Ru(0001), with a quarter layer of O in hcp hollows (2×2), C atom (in C13H17HfO; bonded to 3 H and C; 3.1 Å above the adsorbate-free surface's top heavy atom) of reacted Hf(MeCp)2Me(OMe) (split into C13H17HfO (on O) and CH3 (on Ru)), coverage 0.57 per nm² by RPBE ΔSCF on r²SCAN+rVV10 geometries (remark: its lab check passed, but had no case like this; other products may be lower) → C 1s BE (vs. EF, one-point calibration to experiment) 285.03 eV